DFT results

At the DFT (r2SCAN) level, Ti5Si2C3 (space group R-3m) shows a shear modulus of 142 GPa and a modulus of elasticity in tension of 339 GPa.
At the DFT (r2SCAN) level, SnHfSc (space group P4/nmm) shows a shear modulus of 39 GPa and a modulus of elasticity in tension of 102 GPa.
According to DFT (r2SCAN), antiperovskite La3InO (space group Pm-3m) has a shear modulus of 40 GPa and a modulus of elasticity in tension of 100 GPa.
At the r²SCAN+U level, V2MnBaNa2O8 (space group P-3) shows a shear modulus of 32 GPa and a modulus of elasticity in tension of 84 GPa.
According to DFT (r2SCAN), NbPdSi (space group Pnma) has a shear modulus of 89 GPa and a modulus of elasticity in tension of 234 GPa.
At the r²SCAN+U level, α-manganese orthosilicate shows a shear modulus of 53 GPa and a modulus of elasticity in tension of 140 GPa. As measured, Mn2SiO4 (Pnma) has a shear modulus of 54 GPa (olivine, single crystal, 298 K, isotropic average).
At the r²SCAN+rVV10 level, Sn7NiPb24Te32 (space group R3m) shows a shear modulus of 22 GPa and a modulus of elasticity in tension of 56 GPa.
According to DFT (r2SCAN), CdNi2Gd (space group Pmma) has a shear modulus of 42 GPa and a modulus of elasticity in tension of 109 GPa.
At the r²SCAN+D4 level, TaHfSe (space group P4/nmm) shows a shear modulus of 41 GPa and a modulus of elasticity in tension of 103 GPa.
According to r²SCAN+rVV10, Ga3Ca7N2 (space group Cmmm) has a shear modulus of 37 GPa and a modulus of elasticity in tension of 88 GPa.
According to DFT (r2SCAN), Ti8C3N (space group P63mc) has a shear modulus of 87 GPa and a modulus of elasticity in tension of 223 GPa.
At the DFT (r2SCAN) level, C15 ZrCo2 (space group Fd-3m) shows a shear modulus of 76 GPa and a modulus of elasticity in tension of 199 GPa.
At the r²SCAN+rVV10 level, Cs2Te (space group Fm-3m) shows a shear modulus of 4 GPa and a modulus of elasticity in tension of 10 GPa.
At the DFT (r2SCAN) level, Zr8N5 (space group C2/m) shows a shear modulus of 111 GPa and a modulus of elasticity in tension of 279 GPa.
At the DFT-PBEsol level, eta-Hf3N2 (space group R-3m) shows a shear modulus of 142 GPa and a modulus of elasticity in tension of 351 GPa.
At the r²SCAN+rVV10 level, GaY2As (space group Cmcm) shows a shear modulus of 50 GPa and a modulus of elasticity in tension of 123 GPa.